We ran r²SCAN shifted to the HSE06 gap on Ca6N3IF2 (P-3m1) and found that its static refractive index n(0) is 2.13, its optical dielectric constant is 4.53, its n at 589 nm is 2.24, its birefringence Δn at long wavelengths is 0.032, its birefringence at 589 nm is 0.033 and its energy at which direct absorption first reaches 1 per micrometre is 3.05 eV.
We ran r²SCAN+rVV10 shifted to the HSE06 gap on BiF4 (I4/mmm) and found that its static refractive index n(0) is 1.80, its optical dielectric constant is 3.24, its n at 589 nm is 1.93, its birefringence Δn at long wavelengths is 0.170, its birefringence at 589 nm is 0.292 and its energy at which direct absorption first reaches 1 per micrometre is 2.80 eV.
We ran r²SCAN+rVV10 shifted to the HSE06 gap on Tl3Nd2DyTe6 (C2/m) and found that its static refractive index n(0) is 3.01, its optical dielectric constant is 9.08, its n at 589 nm is 3.58, its birefringence Δn at long wavelengths is 0.030, its birefringence at 589 nm is 0.026 and its energy at which direct absorption first reaches 1 per micrometre is 2.19 eV.
When Ca2NpF8 (I4/mmm) is calculated with r²SCAN shifted to the HSE06 gap, the static refractive index n(0) is 1.49, the optical dielectric constant is 2.23, the n at 589 nm is 1.50, the birefringence Δn at long wavelengths is 0.015, the birefringence at 589 nm is 0.016 and the Abbe number Vd is 81.
When LiAg2NbSe4 (P-42m) is calculated with r²SCAN+rVV10 shifted to the HSE06 gap, the static refractive index n(0) is 2.37, the optical dielectric constant is 5.62, the n at 589 nm is 2.60, the birefringence Δn at long wavelengths is 0.071, the birefringence at 589 nm is 0.056 and the energy at which direct absorption first reaches 1 per micrometre is 2.52 eV.
We ran r²SCAN shifted to the HSE06 gap on BaTa2O3(PO4)2 (R-3m) and found that its static refractive index n(0) is 1.81, its optical dielectric constant is 3.27, its n at 589 nm is 1.84, its birefringence Δn at long wavelengths is 0.010, its birefringence at 589 nm is 0.019 and its Abbe number Vd is 31.
We ran r²SCAN+U shifted to the HSE06 gap on NaMoSiO5 (C2/c) and found that its static refractive index n(0) is 2.26, its optical dielectric constant is 5.12, its n at 589 nm is 1.83, its birefringence Δn at long wavelengths is 0.493, its birefringence at 589 nm is 0.550 and its energy at which direct absorption first reaches 1 per micrometre is 1.33 eV.
We ran r²SCAN shifted to the HSE06 gap with spin–orbit coupling on AgBiSeS (P6_3mc) and found that its static refractive index n(0) is 3.82, its optical dielectric constant is 14.6, its n at 589 nm is 4.05, its birefringence Δn at long wavelengths is 0.500, its birefringence at 589 nm is 0.004 and its energy at which direct absorption first reaches 1 per micrometre is 1.11 eV.